Simulation summary

We ran r2SCAN meta-GGA on an O atom (bonded to 3 In and 1 Ga; 2.80 Å from the defect) at interstitial H (charge -1; as H on metal; nearest metals Zn at 1.7 Å, In at 1.9 Å, In at 3.0 Å, In at 3.3 Å and Ga at 3.4 Å) in amorphous InGaZnO_x (In/Ga/Zn molar ratio 3/1/1) (remark: not checked against measurements; a learned potential made the glass; usually not the lowest form at this charge; without the cell's charged background, about 0.2 eV higher per unit of positive charge; with the core hole its sign may differ) and found that its ΔE_B(O 1s, initial state) with respect to the pristine-film O average is 1.04 eV and its initial-state oxygen 1s core-electron binding energy minus that of the same atom without the defect is 0.27 eV.
We ran ωB97M-V//ωB97X-D3(BJ) on the gas-phase dissociation SnCl2(SMe2)⁺ → SnCl(SMe2) + Cl⁺ (remark: not checked against measurements) and found that its 0 K dissociation energy is 8.56 eV.
When a Cl atom (bonded to Al and 2 Ru of the surface) of reacted HfCl4 (split into Cl3Hf (on Al and Ru) and Cl (on Al and Ru)) on clean (110)-oriented RuAl surface (at a coverage of 1.00/nm²) is calculated with RPBE ΔSCF on r²SCAN+rVV10 geometries (remark: its lab check passed, but had no case like this; other products may be lower), the binding energy of the Cl 2p3/2 photoemission line (zero at the Fermi level, calibrated using one measured line) is 198.89 eV.
We ran rev-vdW-DF2 on N–O bond scission of NO* to N* + O* over the Al termination of Al₃Ti(110) (remark: this method missed its lab check) and found that its activation energy from the adsorbed reactant is 0.07 eV.